compound, symmetry, case, theory, maximum long-time d-shell magnetic moment in the paramagnetic phase [Bohr magnetons], maximum instantaneous local moment of a d shell [Bohr magnetons]
Ru2IrCo, P-6m2, "Ni substituting for Ir, 25% Ni", PBEsol+DMFT, 0.488, 1.582